Q: What does r²SCAN+U give for Li₂FeO₃ (space group No. 12)?
A: The largest atomic moment is 3.28 μB, the magnetisation is 0.00 T and the lead of parallel spins over the best other order is -57 meV per magnetic atom.

Q: What does r2SCAN meta-GGA give for Fe₄Ni₅Al₁₀ (space group No. 87)?
A: The largest atomic moment is 1.51 μB, the magnetisation is 0.00 T, the size of the spin polarisation at Fermi level is 0.00 % and the lead of parallel spins over the best other order is -60 meV per magnetic atom.